Formula	Symmetry	Theory	Remark	Result	measured
NdNiO$_3$	#62	r²SCAN	4f moments left out	highest magnetic moment on any atom 0.97 μB; magnetisation μ$_{0M}$ 0.21 T; absolute value of the spin polarization at E$_F$ 100 %; lowest energy among non-FM spin configurations, referenced to FM 16 meV per magnetic atom	ordered moment 2 μB (perovskite, for Nd, 0.2 K, large-moment Nd site)
copper metagermanate	#2	r2SCAN+U+rVV10	-	highest magnetic moment on any atom 0.72 μB; magnetisation μ$_{0M}$ 0.00 T; lowest energy among non-FM spin configurations, referenced to FM -5 meV per magnetic atom	-